Within LC-ωPBE-D3(BJ)/SMD//B3LYP-D4, the aqueous cleavage of the Si-O bond of Si(OSi(OH)3)F2-OSi(OH)3 (a cluster model of SiO2) by water (3 further explicit waters, in pure water, associative path) (remark: this method missed its lab check; in ωB97M-V/SMD it lies below a neighboring minimum, so is no barrier from that side) is found to have a ΔG‡(TS2, H transfer) measured from the separated reactants at 25 °C of 21.3 kJ mol⁻¹.
the aqueous scission of the yttrium–oxygen bond in Y(OH)F(H2O)-OY(OH)2(H2O) (a molecular model for Y2O3) by HF in the presence of H3O⁺ (3 further explicit waters, etchant at 1 mol/L, its parts already together, a path on which the metal first binds the new group) was studied in PBE0-D3(BJ)/SMD//B3LYP-D4 (remark: this method missed its lab check; in ωB97M-V/SMD it lies below a neighboring minimum, so is no barrier from that side; includes the metal's uptake of water; the metal may hold too few waters; forms with a further bridge, which can be much lower, were left out), where its Gibbs free energy of TS2 (Y–O bond cleavage) relative to the separated reactants at 25 °C equals -166.3 kJ mol⁻¹.
Si–N bond cleavage in Si(OH)3-NHBH2 (a cluster model of SiBN) by HF2⁻ in aqueous solution (3 further explicit waters, etchant at 1 mol/L, associative path) was studied in ωB97M-V/SMD//B3LYP-D4 (remark: this method missed its lab check; in ωB97M-V/SMD it lies below a neighboring minimum, so is no barrier from that side), where its ΔG‡(TS2, H transfer) measured from the separated reactants at 25 °C equals 61.7 kJ mol⁻¹.
the attack of aqueous F⁻ that breaks the Si–Si bond of the SiGe cluster model SiH2(OH)-Si(GeH3)3 (3 further explicit waters, etchant at 1 mol/L, associative path) was studied in LC-ωPBE-D3(BJ)/SMD//B3LYP-D4 (remark: this method missed its lab check; in ωB97M-V/SMD it lies below a neighboring minimum, so is no barrier from that side), where its ΔG(separated reactants → TS2) for Si–Si bond cleavage at 25 °C equals 59.1 kJ mol⁻¹.
the ethylenediamine-assisted reaction SiH2(GeH3)-GeH3 + H2O (aq, Si-Ge cleavage, SiGe cluster model) (3 further explicit waters, etchant at 1 mol/L, associative path) was studied in ωB97M-V/C-PCM//B3LYP-D4 (remark: this method missed its lab check; no saddle was found, so a constrained structure stands in for it), where its Gibbs free energy of TS2 (Si–Ge bond cleavage) relative to the separated reactants at 25 °C equals 60.2 kJ mol⁻¹.
Within LC-ωPBE-D3(BJ)/SMD//B3LYP-D4, the aqueous cleavage of the Si-Si bond of Si(OH)-Si at a corner of a ten-atom cage cut from silicon and capped with H, as on a (111) face (a cluster model of silicon) by water (3 further explicit waters, in pure water, associative path) (remark: this method missed its lab check; in ωB97M-V/SMD it lies below a neighboring minimum, so is no barrier from that side; the vibrations don't confirm a saddle) is found to have a ΔG(separated reactants → TS2) for Si–Si bond cleavage at 25 °C of 119.5 kJ mol⁻¹.
Si-O cleavage by aqueous HO2⁻ (O-O bond preserved) in a SiF3-OSi(OH)3 cluster representing SiO2 (3 further explicit waters, etchant at 1 mol/L, associative path) was studied in LC-ωPBE-D3(BJ)/SMD//B3LYP-D4 (remark: this method missed its lab check; in ωB97M-V/SMD it lies below a neighboring minimum, so is no barrier from that side), where its ΔG‡(TS2, H transfer) measured from the separated reactants at 25 °C equals -22.3 kJ mol⁻¹.
Si–O bond cleavage in Si(OH)3-OHf(OH)3 (hafnium silicate cluster model) by OH⁻ in aqueous solution (3 further explicit waters, etchant at 1 mol/L, associative path) was studied in ωB97M-V/C-PCM//B3LYP-D4 (remark: this method missed its lab check; in ωB97M-V/SMD it lies below a neighboring minimum, so is no barrier from that side; includes the metal's uptake of water; the metal may hold too few waters; forms with a further bridge, which can be much lower, were left out), where its ΔG‡(TS2, H transfer) measured from the separated reactants at 25 °C equals -47.7 kJ mol⁻¹.
the breaking of the Si-N bond by OH⁻(aq) in SiN_x modeled as the cluster Si(NHSiH3)2F-NHSiH3 (3 further explicit waters, etchant at 1 mol/L, associative path) was studied in ωB97M-V/SMD//B3LYP-D4 (remark: this method missed its lab check; in ωB97M-V/SMD it lies below a neighboring minimum, so is no barrier from that side), where its ΔG‡(TS2, H transfer) measured from the separated reactants at 25 °C equals 18.0 kJ mol⁻¹.
the aqueous cleavage of the Si-Si bond of SiH3-SiH3 (a cluster model of silicon) by F⁻ with NH4⁺ (3 further explicit waters, etchant at 1 mol/L, its parts already together, associative path) was studied in LC-ωPBE-D3(BJ)/SMD//B3LYP-D4 (remark: this method missed its lab check; no saddle was found, so a constrained structure stands in for it), where its ΔG(separated reactants → TS2) for Si–Si bond cleavage at 25 °C equals 109.2 kJ mol⁻¹ and its relative Gibbs energy of the third transition state (Si-O bond formation, 25 °C, separated reactants = 0) equals 113.8 kJ mol⁻¹.
the cleavage of the Ge–O bond in GeH3-OH by aqueous HCl (3 further explicit waters, etchant at 1 mol/L, its parts already together, associative path) was studied in ωB97M-V/C-PCM//B3LYP-D4 (remark: this method missed its lab check; no saddle was found, so a constrained structure stands in for it), where its Gibbs free energy of TS2 (Ge–O bond cleavage) relative to the separated reactants at 25 °C equals 2.4 kJ mol⁻¹.
Si–O bond cleavage in Si(OSiH3)(OH)2-OSiH3 (a cluster model of SiO2) by HF in aqueous solution (2 further explicit waters, etchant at 1 mol/L, associative path) was studied in ωB97M-V/SMD//B3LYP-D4 (remark: this method missed its lab check; in ωB97M-V/SMD it lies below a neighboring minimum, so is no barrier from that side), where its ΔG‡(TS2, H transfer) measured from the separated reactants at 25 °C equals 46.9 kJ mol⁻¹.
Within ωB97M-V/C-PCM//B3LYP-D4, water attack on a Si(CH2SiH3)2F-CH2SiH3 cluster representing SiC or SiCO with Si–C bond rupture in aqueous medium (3 further explicit waters, in pure water, associative path) (remark: this method missed its lab check; in ωB97M-V/SMD it lies below a neighboring minimum, so is no barrier from that side) is found to have a ΔG‡(TS2, H transfer) measured from the separated reactants at 25 °C of 117.5 kJ mol⁻¹.
Within r2SCAN-D4/SMD//B3LYP-D4, the aqueous oxidation of the Si-Si bond of SiHF-Si on an edge of a ten-atom cage cut from silicon and capped with H, as on a (100) face (a cluster model of silicon) by peracetic acid (3 further explicit waters, etchant at 1 mol/L, multistep oxidation) (remark: this method missed its lab check; a structure keeps a stray imaginary mode) is found to have a relative free energy ΔG of transition state 2 (2 H transfers accompanying Si–O formation and rupture of Si–Si and O–O) at 25 °C with the separated reactants taken as zero of 27.9 kJ mol⁻¹.
neutral hydrolysis of the Ge-F bond of [GeF4-F]⁻ in water (3 further explicit waters, in pure water, associative path) was studied in ωB97M-V/SMD//B3LYP-D4 (remark: this method missed its lab check; in ωB97M-V/SMD it lies below a neighboring minimum, so is no barrier from that side), where its ΔG‡(TS2, H transfer) measured from the separated reactants at 25 °C equals -18.6 kJ mol⁻¹.
Within ωB97M-V/SMD//B3LYP-D4, SiGe cluster model Ge(SiH3)F2-H undergoing Ge-H oxidation by H2O2 in water (3 further explicit waters, etchant at 1 mol/L, multistep oxidation) (remark: this method missed its lab check; probably too high, as this functional overestimates saddles with a long O-O bond) is found to have a relative free energy ΔG of transition state 2 (H–O formation with rupture of Ge–H and O–O) at 25 °C with the separated reactants taken as zero of 131.4 kJ mol⁻¹.
Within LC-ωPBE-D3(BJ)/SMD//B3LYP-D4, the oxidative attack of H2O2 on the Si–Si bond of SiH2(OH)–Si(SiH3)3 (a cluster representing silicon) in water (3 further explicit waters, etchant at 1 mol/L, multistep oxidation) (remark: this method missed its lab check; in ωB97M-V/SMD it lies below a neighboring minimum, so is no barrier from that side) is found to have a Gibbs energy ΔG at 25 °C of transition state 2 (2 hydrogen transfers) referenced to infinitely separated reactants of 69.6 kJ mol⁻¹.
Si-N bond scission by aqueous NH3 in Si(OH)3-N(SiH3)2 (a model cluster for Si3N4) (3 further explicit waters, etchant at 1 mol/L, associative path) was studied in ωB97M-V/SMD//B3LYP-D4 (remark: this method missed its lab check; in ωB97M-V/SMD it lies below a neighboring minimum, so is no barrier from that side), where its Gibbs free energy of TS2 (Si–N bond cleavage) relative to the separated reactants at 25 °C equals 89.1 kJ mol⁻¹.
Within ωB97M-V/SMD//B3LYP-D4, the aqueous cleavage of the Si-O bond of Si(OSiH3)3-OH (a cluster model of SiO2) by HF with H3O⁺ (3 further explicit waters, etchant at 1 mol/L, its parts already together, associative path) (remark: this method missed its lab check; in ωB97M-V/SMD it lies below a neighboring minimum, so is no barrier from that side) is found to have a ΔG‡(TS2, H transfer) measured from the separated reactants at 25 °C of 42.9 kJ mol⁻¹.
Within ωB97M-V/SMD//B3LYP-D4, the aqueous cleavage of the Si-N bond of Si(NH2)3-N(SiH3)2 (a cluster model of silicon nitride) by HF with H3PO4 (3 further explicit waters, etchant at 1 mol/L, its parts already together, associative path) (remark: this method missed its lab check; in ωB97M-V/SMD it lies below a neighboring minimum, so is no barrier from that side) is found to have a ΔG‡(TS2, H transfer) measured from the separated reactants at 25 °C of -49.3 kJ mol⁻¹.
the aqueous cleavage of the Si-O bond of Si(OH)F2-OSiH3 (a cluster model of SiO2) by F⁻ (2 further explicit waters, etchant at 1 mol/L, associative path) was studied in ωB97M-V/C-PCM//B3LYP-D4 (remark: this method missed its lab check; in ωB97M-V/SMD it lies below a neighboring minimum, so is no barrier from that side), where its Gibbs free energy of TS2 (Si–O bond formation) relative to the separated reactants at 25 °C equals -3.6 kJ mol⁻¹.
the aqueous cleavage of the B-O bond of [B(OH)F2-OSiH3]⁻ (a cluster model of borosilicate glass) by water (helped by H3PO4) (3 further explicit waters, etchant at 1 mol/L, dissociative path) was studied in ωB97M-V/C-PCM//B3LYP-D4 (remark: this method missed its lab check; no saddle was found, so a constrained structure stands in for it; in ωB97M-V/SMD it lies below a neighboring minimum, so is no barrier from that side), where its Gibbs free energy of TS2 (B–O bond formation) relative to the separated reactants at 25 °C equals 51.5 kJ mol⁻¹.
the aqueous cleavage of the Ge-O bond of Ge(OH)3-OSiH3 (a cluster model of SiGe's oxide) by HF2⁻ with NH4⁺ (3 further explicit waters, etchant at 1 mol/L, its parts already together, associative path) was studied in ωB97M-V/C-PCM//B3LYP-D4 (remark: this method missed its lab check; in ωB97M-V/SMD it lies below a neighboring minimum, so is no barrier from that side), where its ΔG‡(TS2, H transfer) measured from the separated reactants at 25 °C equals 9.5 kJ mol⁻¹.
Within LC-ωPBE-D3(BJ)/SMD//B3LYP-D4, the aqueous oxidation of the Si-Si bond of SiF-Si at a corner of a ten-atom cage cut from silicon and capped with H, as on a (111) face (a cluster model of silicon) by HO2⁻ (3 further explicit waters, etchant at 1 mol/L, multistep oxidation) (remark: this method missed its lab check; no saddle was found, so a constrained structure stands in for it) is found to have a ΔG(separated reactants → TS2) for Si–Si bond cleavage at 25 °C of 34.3 kJ mol⁻¹.
Within PBE0-D3(BJ)/SMD//B3LYP-D4, hydrolytic cleavage of the silicon–oxygen bond of the SiO2 model compound Si(OH)2F-OSi(OH)3 by H3O⁺ in aqueous acid (3 further explicit waters, etchant at 1 mol/L, associative path) (remark: this method missed its lab check; in ωB97M-V/SMD it lies below a neighboring minimum, so is no barrier from that side; probably too high, as the hydronium must stay beside the bond) is found to have a ΔG‡(TS2, H transfer) measured from the separated reactants at 25 °C of 62.5 kJ mol⁻¹, a Gibbs free energy of TS3 (H transfer) relative to the separated reactants at 25 °C of 74.5 kJ mol⁻¹ and a ΔG(TS4) vs. separated reactants (Si–O cleavage, 25 °C) of 73.7 kJ mol⁻¹.
Within ωB97M-V/C-PCM//B3LYP-D4, the aqueous cleavage of the Si-N bond of SiF3-NHSiH3 (a cluster model of silicon nitride) by water (helped by NH3) (3 further explicit waters, etchant at 1 mol/L, associative path) (remark: this method missed its lab check; in ωB97M-V/SMD it lies below a neighboring minimum, so is no barrier from that side) is found to have a Gibbs energy ΔG at 25 °C of transition state 2 (2 hydrogen transfers) referenced to infinitely separated reactants of 7.9 kJ mol⁻¹, a ΔG(isolated reactants → H-transfer TS4) at 25 °C of -9.7 kJ mol⁻¹ and a Gibbs free energy at 25 °C of the fifth transition structure (breaking Si–N bond) referenced to the infinitely separated reactants of -4.0 kJ mol⁻¹.
Within LC-ωPBE-D3(BJ)/SMD//B3LYP-D4, Mo–O bond cleavage in MoO2(OH)-OMoO2OH (a cluster model of MoO3) by HBr in aqueous solution (3 further explicit waters, etchant at 1 mol/L, its parts already together, a path on which the metal first binds the new group) (remark: this method missed its lab check; the vibrations don't confirm a saddle; includes the metal's uptake of water; the metal may hold too few waters; forms with a further bridge, which can be much lower, were left out) is found to have a Gibbs free energy of TS2 (Mo–O bond cleavage) relative to the separated reactants at 25 °C of 50.1 kJ mol⁻¹.
water attack on Si(OH)F2-F with Si–F bond rupture in aqueous media (3 further explicit waters, in pure water, associative path) was studied in PBE0-D3(BJ)/SMD//B3LYP-D4 (remark: this method missed its lab check; in ωB97M-V/SMD it lies below a neighboring minimum, so is no barrier from that side), where its ΔG‡(TS2, H transfer) measured from the separated reactants at 25 °C equals 3.5 kJ mol⁻¹.
Within ωB97M-V/SMD//B3LYP-D4, the aqueous cleavage of the Si-Si bond of SiHF-Si on an edge of a ten-atom cage cut from silicon and capped with H, as on a (100) face (a cluster model of silicon) by F⁻ (3 further explicit waters, etchant at 1 mol/L, associative path) (remark: this method missed its lab check; no saddle was found, so a constrained structure stands in for it) is found to have a ΔG(separated reactants → TS2) for Si–Si bond cleavage at 25 °C of 37.6 kJ mol⁻¹.
Within PBE0-D3(BJ)/SMD//B3LYP-D4, the attack of aqueous F⁻ that breaks the Si–Si bond of the SiGe cluster model SiH(GeH3)2-SiH3 (3 further explicit waters, etchant at 1 mol/L, associative path) (remark: this method missed its lab check; no saddle was found, so a constrained structure stands in for it) is found to have a ΔG(separated reactants → TS2) for Si–Si bond cleavage at 25 °C of 112.1 kJ mol⁻¹.
the aqueous cleavage of the Si-O bond of Si(CH3)-O at a corner of the cage Si4O6, whose other corners bear H (a cluster model of a low-k organosilicate) by HF (3 further explicit waters, etchant at 1 mol/L, associative path) was studied in ωB97M-V/SMD//B3LYP-D4 (remark: this method missed its lab check; in ωB97M-V/SMD it lies below a neighboring minimum, so is no barrier from that side), where its Gibbs energy change from the separated reactants to transition state 2 (Si–O bond scission accompanied by 2 hydrogen transfers) at 25 °C equals 49.4 kJ mol⁻¹.
Within r2SCAN-D4/SMD//B3LYP-D4, the aqueous cleavage of the Ti-N bond of Ti(OOH)(OH)2-NHTi(OH)3 (a cluster model of titanium nitride in peroxide) by HF with H3O⁺ (3 further explicit waters, etchant at 1 mol/L, its parts already together, a path on which the metal first binds the new group) (remark: this method missed its lab check; no saddle was found, so a constrained structure stands in for it; includes the metal's uptake of water; the metal may hold too few waters; forms with a further bridge, which can be much lower, were left out) is found to have a Gibbs free energy of TS2 (Ti–N bond cleavage) relative to the separated reactants at 25 °C of -26.7 kJ mol⁻¹.